Simulation summary

PBEsol ΔSCF on r²SCAN+rVV10 geometries gives a surface O atom (bonded to Si, and to Hf of the adsorbate; 0.1 Å above the adsorbate-free surface's top heavy atom) beside reacted HfCp2Me2 (split into C11H13Hf (on O) and CH3 (on Si)) on dried a-SiO2 slab with a free OH coverage of 1.4 nm⁻² and strained Si exposed at the surface (surface concentration Γ = 0.69 nm⁻²) (remark: its lab check passed, but had no case like this; one small patch, and a learned potential made the glass; the surface is metastable, as it has a lower form; other products may be lower) an EB(O 1s) (adsorbate-free surface E_vac = 0, calibrated to one experimental line) of 536.49 eV and an O 1s chemical shift referenced to the substrate's own O 1s line of -1.69 eV.